Computed values

Ga2Te3 (space group I-4), substitutional Si on the Ga site (Si_{Ga}); a hydrogen-like model (on r²SCAN+rVV10's band mass) (remark: a hydrogen-like estimate); EC − ED for the Si donor: 0.01 eV; depth of the deepest CTL from the closest band edge: 0.01 eV